1. intermetallic VMo (1 1 0) surface in Fd-3m, no. 227, 10.8 Å slab: r2SCAN ⟨dNN⟩ 2.601 angstrom, z_max − z_min of the slab's atomic positions 8.547 angstrom, minimum interatomic distance 2.583 angstrom
2. Cs2GeI4 (1 0 0) surface in I4/mmm, no. 139, 11.6 Å slab: HSE06 ⟨dNN⟩ 3.179 angstrom, z_max − z_min of the slab's atomic positions 9.291 angstrom, minimum interatomic distance 2.754 angstrom
3. LaNbSi3 in P63/mmc, (11-20) surface, 12.4 Å film: r2SCAN ⟨dNN⟩ 2.558 angstrom, z_max − z_min of the slab's atomic positions 11.77 angstrom, minimum interatomic distance 2.353 angstrom
4. CoGe2 in I4/mcm, (101) surface, 9.4 Å film: r2SCAN ⟨dNN⟩ 2.403 angstrom, z_max − z_min of the slab's atomic positions 8.093 angstrom, minimum interatomic distance 2.363 angstrom
5. strontium magnesium platinum silicide (SrMg2PtSi) in I4mm, no. 107, (1 0 0) face, 6.6 Å slab: r2SCAN ⟨dNN⟩ 2.644 angstrom, z_max − z_min of the slab's atomic positions 4.784 angstrom, minimum interatomic distance 2.316 angstrom
6. chromium tetraphosphide, slab model of the (001) surface, ≈11 Å thick, P → As substitution at the outermost P sites: PBEsol ⟨dNN⟩ 2.234 angstrom, z_max − z_min of the atomic positions 9.353 angstrom, nearest-neighbor distance between a substituted site and the rest of the film 2.306 angstrom
7. CdZn2S3 in P31m, (10-10) surface, 17.5 Å film: HSE06 ⟨dNN⟩ 2.356 angstrom, z_max − z_min of the slab's atomic positions 16.04 angstrom, minimum interatomic distance 2.261 angstrom
8. MnFeNi5Ga in Amm2: PBEsol ⟨dNN⟩ 2.462 angstrom, a-axis lattice constant 4.090 angstrom, cell length b 4.988 angstrom, cell length c 8.620 angstrom, average bond length from Fe to its 12 closest atoms 2.498 angstrom, average bond length from Ni to its 12 closest atoms 2.494 angstrom
9. Hf2Au3 in I4/mmm, (110) surface, 9.8 Å film: r2SCAN ⟨dNN⟩ 2.786 angstrom, z_max − z_min of the slab's atomic positions 7.759 angstrom, minimum interatomic distance 2.742 angstrom
10. intermetallic Ag5Cu2 (11-20) surface in R-3m, no. 166, 5.6 Å slab: r2SCAN ⟨dNN⟩ 2.632 angstrom, z_max − z_min of the slab's atomic positions 4.270 angstrom, minimum interatomic distance 2.404 angstrom
11. potassium nitrite (0 1 0) surface in P21/c, no. 14, 9.5 Å slab: HSE06 ⟨dNN⟩ 1.612 angstrom, z_max − z_min of the slab's atomic positions 7.930 angstrom, minimum interatomic distance 1.238 angstrom
12. LaBrI2 (1 1 0) surface in P21/m, no. 11, 11.6 Å slab: HSE06 ⟨dNN⟩ 3.163 angstrom, z_max − z_min of the slab's atomic positions 11.17 angstrom, minimum interatomic distance 2.973 angstrom
13. TiNbMoCo in Imm2, (010) surface, 8.5 Å film: r2SCAN ⟨dNN⟩ 2.532 angstrom, z_max − z_min of the slab's atomic positions 6.424 angstrom, minimum interatomic distance 2.411 angstrom
14. lanthanum titanium nitride (La3Ti2N6), slab model of the (101) surface, ≈8-Å-thick layer with the outermost Ti substituted by Cr, indices in the ordered crystal's lattice basis: PBEsol ⟨dNN⟩ 2.043 angstrom, z_max − z_min of the atomic positions 6.997 angstrom, nearest-neighbor distance between a substituted site and the rest of the film 1.688 angstrom
15. mu-phase Ta7Fe6 (10-11) surface, 8.4 Å slab: PBEsol ⟨dNN⟩ 2.511 angstrom, z_max − z_min of the slab's atomic positions 7.513 angstrom, minimum interatomic distance 2.312 angstrom
16. ZrTiO4 in P-421m, (100) surface, 4.7 Å film: PBEsol ⟨dNN⟩ 1.859 angstrom, z_max − z_min of the slab's atomic positions 4.267 angstrom, minimum interatomic distance 1.809 angstrom
17. intermetallic ScCr2Ga4 (1 0 1) surface in I4/mmm, no. 139, 3.9 Å slab: r2SCAN (remark: doubtful: the cell's symmetry or starting geometry may have kept it from a lower structure) ⟨dNN⟩ 2.405 angstrom, z_max − z_min of the slab's atomic positions 2.477 angstrom, minimum interatomic distance 1.898 angstrom
18. intermetallic Nb4Ir5Zn (1 1 0) surface in P4/mmm, no. 123, 8.1 Å slab: r2SCAN ⟨dNN⟩ 2.619 angstrom, z_max − z_min of the slab's atomic positions 7.000 angstrom, minimum interatomic distance 2.573 angstrom
19. intermetallic TiNb2Sn (1 1 0) surface in F-43m, no. 216, 9.3 Å slab: r2SCAN ⟨dNN⟩ 2.798 angstrom, z_max − z_min of the slab's atomic positions 7.307 angstrom, minimum interatomic distance 2.718 angstrom
20. strontium zinc arsenide (SrZn2As2) in I4/mmm, no. 139, (1 0 0) face, 8.0 Å slab: HSE06 ⟨dNN⟩ 2.589 angstrom, z_max − z_min of the slab's atomic positions 6.632 angstrom, minimum interatomic distance 2.398 angstrom
21. intermetallic Pd2In (0 0 1) surface in Pnma, no. 62, 8.2 Å slab: r2SCAN ⟨dNN⟩ 2.705 angstrom, z_max − z_min of the slab's atomic positions 6.735 angstrom, minimum interatomic distance 2.607 angstrom
22. Ba2CdAsBi (1 0 0) surface in Cmc21, no. 36, 4.7 Å slab: HSE06 ⟨dNN⟩ 2.848 angstrom, z_max − z_min of the slab's atomic positions 6.604 angstrom, minimum interatomic distance 2.608 angstrom
23. GdPdBi in F-43m, (110) surface, 4.7 Å film: PBEsol ⟨dNN⟩ 2.698 angstrom, z_max − z_min of the slab's atomic positions 2.614 angstrom, minimum interatomic distance 2.620 angstrom
24. intermetallic CaYRh4Sn2 (11-20) surface in P-6m2, no. 187, 8.9 Å slab: r2SCAN ⟨dNN⟩ 2.698 angstrom, z_max − z_min of the slab's atomic positions 6.618 angstrom, minimum interatomic distance 2.614 angstrom